Computed values

Sr3K2I8 (#12) was studied in HSE06, where its calculated band gap E_g equals 5.07 eV. Within r²SCAN, MoB2O6 (#5) is found to have a C44 of 21.5 GPa, a C55 of 54.8 GPa, a C66 of 43.5 GPa, a C15 of 10.6 GPa, a C25 of 3.2 GPa and a C35 of 5.4 GPa. C14H12Br2HgN2O4 (C2/c) was studied in r2SCAN+rVV10, where its shortest H–C distance equals 1.08 Å, its shortest C–O distance equals 1.21 Å, its shortest N–C distance equals 1.33 Å, its first-neighbor distance r(C–C) equals 1.38 Å, its shortest N–Hg distance equals 2.43 Å and its shortest Hg–Br distance equals 2.52 Å. Within r²SCAN, ZnCu2La (#166) is found to have an E_f of -0.23 eV atom⁻¹. Within r2SCAN+rVV10, VRbOCl4 (#5) is found to have a m_e* of 5.20 m₀. Within r2SCAN+rVV10, UAlRbS4 (#2) is found to have a shortest Al–S distance of 2.21 Å, a shortest U–S distance of 2.70 Å and a shortest Rb–S distance of 3.20 Å. Zn2Eu2GeSi (#187) was studied in r²SCAN, where its magnetisation μ_0M equals 1.22 T and its spin polarization at the Fermi level equals 93 %. Within r2SCAN+U, PaCr2BaO8 (#2) is found to have a net magnetization of 0.25 μB per atom. Ni4Pd5Cu (P4/mmm) was studied in r²SCAN, where its reflectance at 450 nm equals 62 %, its reflectance at 550 nm equals 67 %, its reflectance at 633 nm equals 72 % and its reflectance at 650 nm equals 72 %. Within r2SCAN+rVV10, CsMgZnCl5 (C2/c) is found to have an effective mass of electrons at an angle of 20° to the crystallographic a axis of 0.49 m₀ and an effective mass of electrons in the plane perpendicular to that direction of 0.42 m₀. Within r²SCAN, NpPr2O6 (#58) is found to have a Np local moment (4f moments not included) of 0.98 Bohr magnetons. Within HSE06, CoRh2TeO8 (Cmmm) is found to have a largest sphere-integrated Co moment magnitude of 2.99 Bohr magnetons, a largest sphere-integrated O moment magnitude of 0.37 Bohr magnetons and a largest sphere-integrated Rh moment magnitude of 0.27 Bohr magnetons. ZnMg14Si (#187) was studied in r²SCAN, where its mean Mg Bader volume equals 11.8 Å³, its mean Zn Bader volume equals 41.1 Å³ and its mean Si Bader volume equals 49.2 Å³. Within r²SCAN, thoreaulite (Ta2SnO6) is found to have an occupation n_5s per Sn atom of 1.7, a VBM-referenced center of mass of the occupied Sn 5s partial DOS of -3.66 eV, an occupation n_5p per Sn atom of 1.0, a VBM-referenced center of mass of the occupied Sn 5p partial DOS of -3.44 eV, an occupation n_5d per Ta atom of 2.3 and a VBM-referenced center of mass of the occupied Ta 5d partial DOS of -5.07 eV. Within r2SCAN shifted to the HSE06 gap, CsCeF5 (Immm) is found to have a refractive index along the a axis at 589 nm of 1.38, a refractive index at 589 nm for light polarized along b of 1.44 and a refractive index n_c at 589 nm of 1.45. Within r²SCAN, PuYbSi2O7 (#5) is found to have a volume of 13.3 Å³/atom.